Computed values

Compound  Space group  Case  Functional  Vacuum work function [eV]  observed
Mg5SrGe2(130)  Immm, no. 71  -  DFT (LDA)  3.68  -
PdZr2(321)  I4/mcm, no. 140  -  r2SCAN+rVV10  3.88  -
Zr3Ge(201)  P42/n, no. 86  -  DFT-r2SCAN  3.47  -
Pt2ScLaGe2(0001)  P-3m1, no. 164  -  DFT-r2SCAN  1.68  -
CdZr3N(111)  Pm-3m, no. 221  -  DFT-r2SCAN  4.27  -
ZrPd6Tl  P4/mmm  (112) surface  DFT-r2SCAN  4.53  -
theta-dinickel silicide(11-24)  -  spin polarization neglected  DFT-r2SCAN  4.93  Ni2Si (Pnma): work function 4.79 eV (polycrystal)
post-perovskite calcium iridate(011)  -  -  DFT-r2SCAN  4.92  -